non-crystalline SiO2 with 4.1 surface OH groups per square nanometer, inhibitor layer of butyltrihydroxysilane (bound by Si(nBu)(OH)3 + H* → SiC4H11O2* + H2O), 1.45 nm² cell
functional: rev-vdW-DF2//r2SCAN+rVV10
remark: r2SCAN+rVV10 missed its lab check on layers' densities and losses; one patch of a glass that a learned potential made; the slab has a lower form
reaction energy per added molecule from 0 to 0.7 per nm²: -0.99 eV
reaction energy per added molecule from 0.7 to 1.4 per nm²: -0.66 eV
reaction energy per added molecule from 1.4 to 2.1 per nm²: -0.71 eV
reaction energy per added molecule from 2.1 to 2.8 per nm²: -0.68 eV
reaction energy per added molecule from 2.8 to 3.4 per nm²: -0.32 eV

Cu(111) (clean surface), inhibitor layer of butylphosphonic acid (bound by BuPO3H2 → PC4H10O3* + ½ H2), 1.48 nm² cell
functional: RPBE//r2SCAN+rVV10
remark: r2SCAN+rVV10 missed its lab check on layers' densities and losses
reaction energy per added molecule from 4 to 4.7 per nm²: 0.22 eV
reaction energy per added molecule from 4.7 to 5.4 per nm²: 3.25 eV
reaction energy per added molecule from 5.4 to 6.1 per nm²: 4.75 eV